Calculated properties

rhombohedral Tl2Ca(CO3)2 (No. 166); r²SCAN+rVV10; volume: 14.5 Å³ per atom